- (001) slab in vacuum with 6 cation layers cleaved from bulk α-PbO2-type GeO2 (space group Pbcn), orientation referred to a 4.3 Å × 5.3 Å × 4.8 Å cell, 2×1 periodic cell, after adsorption of 2 H2O per 46 Å² on each face: LDA on r²SCAN+rVV10 geometries (remark: not checked against measurements) E_rel (refs. bulk P42/mnm rutile and free H2O, 0 K) 159.7 meV per cation, bulk energy of the corresponding polymorph with respect to rutile (P42/mnm) 91.3 meV per cation